According to r²SCAN, a Zn_Y center in cubic Y2O3 (Ia-3) (on the Y site with 6 O neighbours at a mean 2.28 Å, net spin 1 μB at charge -2 and 0 μB at charge -3) (remark: it has rearranged away from the named sites; one charge is never the lowest (negative U); the host also self-traps holes; such values missed their lab check) has a full width at half maximum of the emission band at 0 K for hole capture at charge -3 of 0.51 eV. At the HSE06 level, a C_i center in diamond (C) (net spin 0 μB at charge 0 and 1 μB at charge -1) (remark: the spin is unsure; may be a broken-symmetry spin state; such values missed their lab check) shows a spectral width of the emission at T = 0 K (e⁻ capture, initial q = 0) of 0.07 eV and a full width at half maximum of the emission band at 0 K for hole capture at charge -1 of 0.17 eV. At the r²SCAN level, a S_Si-Te_Si pair in diamond cubic Si (Fd-3m) (net spin 0 μB at charge +2 and 1 μB at charge +1) (remark: depends on the cell's size; such values missed their lab check) shows a spectral width of the emission at T = 0 K (e⁻ capture, initial q = +2) of 0.05 eV and a full width at half maximum of the emission band at 0 K for hole capture at charge +1 of 0.06 eV. According to DD-r2SCAN, a Sc_Hf-V_O pair in ZrHfO4 (Pc) (on the O site with 2 Hf + 1 Zr neighbours at a mean 2.11 Å, net spin 0 μB at charge +1 and 1 μB at charge 0) (remark: such values missed their lab check) has a spectral width of the emission at T = 0 K (e⁻ capture, initial q = +1) of 0.50 eV. According to HSE06, a C_Si-Cl_C pair in 4H-SiC (on the hexagonal site of C and the quasi-cubic site of Si, net spin 0 μB at charge +1 and 1 μB at charge 0) (remark: depends on the cell's size; such values missed their lab check) has a full width at half maximum of the emission band at 0 K for hole capture at charge 0 of 0.47 eV. At the HSE06 level, a V_In-F_i pair in c-In2O3 (on the In site with 6 O neighbours at a mean 2.19 Å, net spin 2 μB at charge 0 and 1 μB at charge -1) (remark: the same atoms are lower as another defect; one charge is never the lowest (negative U); the host also self-traps holes; such values missed their lab check) shows a full width at half maximum of the emission band at 0 K for hole capture at charge -1 of 0.44 eV. According to HSE06, B on Si's site next to a vacancy of Si in zinc-blende SiGe (F-43m) (an ordered alloy, net spin 1 μB at charge -2 and 0 μB at charge -3) (remark: the spin is unsure; the same atoms are lower as another defect; the pair isn't bound at some charges; such values missed their lab check) has a full width at half maximum of the emission band at 0 K for hole capture at charge -3 of 0.08 eV. At the HISS level, a S_O-V_O pair in monoclinic Ga2O3 (on the O site with 3 Ga neighbours at a mean 1.91 Å and the O site with 3 Ga neighbours at a mean 1.91 Å, net spin 1 μB at charge +1 and 0 μB at charge 0, in a metastable form at charge 0) (remark: one charge is never the lowest (negative U); one vibration describes it poorly; the host also self-traps holes; such values missed their lab check) shows a full width at half maximum of the emission band at 0 K for hole capture at charge 0 of 0.51 eV. At the DD-r2SCAN level, an As_Al center in wurtzite AlN (P6_3mc) (net spin 1 μB at charge -1 and 0 μB at charge -2) (remark: one charge is never the lowest (negative U); such values missed their lab check) shows a full width at half maximum of the emission band at 0 K for hole capture at charge -2 of 0.53 eV. According to HSE06, Sn on Ga's site next to a vacancy of As in zinc-blende GaAs (F-43m) (net spin 1 μB at charge +1 and 0 μB at charge 0, in a metastable form at charge +1) (remark: one charge is never the lowest (negative U); such values missed their lab check) has a spectral width of the emission at T = 0 K (e⁻ capture, initial q = +1) of 0.13 eV. At the HISS level, a C_O center in baddeleyite (ZrO2) (on the O site with 3 Zr neighbours at a mean 2.09 Å, net spin 1 μB at charge +5 and 0 μB at charge +4, in a metastable form at charge +4) (remark: it has rearranged away from the named sites; one charge is never the lowest (negative U); such values missed their lab check) shows a spectral width of the emission at T = 0 K (e⁻ capture, initial q = +5) of 0.56 eV. At the DD-r2SCAN level, Ti on Hf's site next to interstitial N in monoclinic HfO2 (P21/c) (net spin 0 μB at charge +1 and 1 μB at charge 0, in a metastable form at charge +1) (remark: a lower electronic state was found; one charge is never the lowest (negative U); the host also self-traps holes; such values missed their lab check) shows a full width at half maximum of the emission band at 0 K for hole capture at charge 0 of 0.55 eV. According to HSE06, Al on Ga's site next to a vacancy of Ga in wurtzite GaN (P63mc) (net spin 1 μB at charge -2 and 0 μB at charge -3) (remark: such values missed their lab check) has a full width at half maximum of the emission band at 0 K for hole capture at charge -3 of 0.37 eV.